Calculated properties

compound	symmetry	case	method	remark	result
calcium silver zinc silicide CaAgZnSi2	I-4m2	+1.5% biaxial strain in the (001) plane	HSE06	without LO-TO splitting	top zone-centre optical mode 460 cm^-1
CdF2I2Rb2	I4/mmm	-0.5% biaxial strain in the (001) plane	PBEsol	-	εs 8.0
Al2CaF2O8Si2Sr	C2	-1.5% biaxial strain in the (010) plane	r2SCAN	-	V/N 10.8 Å3/atom
MoPt3	Pmmn	-	r2SCAN	-	mean density of states in a window of roughly ±0.2 eV centred on EF 0.658 states/eV per atom
lanthanum silicide La2Si3	Imm2	-	optB88-vdW	-	V/N 25.1 Å3/atom
Ag2ZnSnTe4	I-4	-	PBEsol	-	elastic stiffness c44 22.05 GPa; Voigt-Reuss-Hill Poisson ratio ν_VRH 0.347; longitudinal wave speed cL in a polycrystal 3.353 km s⁻¹; shear sound speed (polycrystalline) 1.625 km s⁻¹; elastic Debye temperature θD 172.7 K
Ir5Ni intermetallic	P4/mmm	+2% biaxial strain in the (110) plane	HSE06	-	V/N 13.7 Å3/atom
lithium yttrium telluride LiYTe2	I41/amd	-	PET-OMat-S (machine-learned potential)	-	enthalpy of formation -1.30 eV/atom
MgYAu2Cd2 intermetallic	P-3m1	+1% biaxial strain in the (0001) plane	r2SCAN	-	mean density of states in a window of roughly ±0.2 eV centred on EF 0.452 states/eV per atom; E_strain 2.516 meV per atom; average of the two in-plane principal stresses (tension taken as positive) 1.922 GPa
PbZnSnTe3	Imm2	-	r2SCAN	-	enthalpy of formation -0.29 eV/atom
SnZr3 intermetallic	I4/mmm	-	PET-MAD-S 1.6 (machine-learned potential)	-	wavenumber of the lowest-lying optical phonon at the Brillouin zone centre (negative if imaginary) 126.7 cm^-1
HfCoGe2	P4/nmm	+1.5% biaxial strain in the (110) plane	PET-OMat-S (machine-learned potential)	without LO-TO splitting	top zone-centre optical mode 289 cm^-1